PtMo (P4/mmm) / DFT (r2SCAN) / cell volume per atom 15.1 Å³/atom
Co3NiAl2 (Amm2) / SevenNet-l3i5 (machine-learned potential) / cell volume per atom 11.6 Å³/atom
ReZnS₄ (P2/m) / DFT (PBE) / cell volume per atom 17.6 Å³/atom
Al4Sb3As (P-43m) / DFT (PBE) / cell volume per atom 28.4 Å³/atom
Zn₂CdS₃ (P3m1), (0001)-plane biaxial strain: -0.8% / DFT (PBEsol) / cell volume per atom 20.8 Å³/atom
Sc₂Ge₂O₇ (C2/c) / PET-OMAD-S (machine-learned potential) / cell volume per atom 12.4 Å³/atom
InGa2AlSb4 (R3m), -3% biaxial strain in the (0001) plane / PET-MAD-S 1.6 (machine-learned potential) / cell volume per atom 29.2 Å³/atom
PTaO₄ (Cmmm) / DFT (PBEsol) (remark: doubtful: it relaxed to a cell whose proportions differ from the given one's by over 8%) / cell volume per atom 9.6 Å³/atom
Sc2Sb2Se3Te3 (Cm) / DFT (LDA) / cell volume per atom 26.1 Å³/atom
CdHgSSe (R3m) / PET-OMAD-S (machine-learned potential) / cell volume per atom 26.7 Å³/atom
HfPbGeSiO8 (P-1) / PET-MAD-S 1.6 (machine-learned potential) / cell volume per atom 10.8 Å³/atom
NbTiC₂ (R3̄m) / DFT (PBEsol) / cell volume per atom 10.5 Å³/atom
BaAl2ZrO6 (P21/m) / rigid-ion Morse (force field) / cell volume per atom 13.3 Å³/atom
InAu (Pm3̄m) / PET-OMat-S (machine-learned potential) / cell volume per atom 21.6 Å³/atom
In₂PSb (P4/mmm) / SevenNet-0 (machine-learned potential) / cell volume per atom 25.0 Å³/atom
PbCdSe2 (R-3m), at 1 GPa / DFT (r2SCAN) / cell volume per atom 25.7 Å³/atom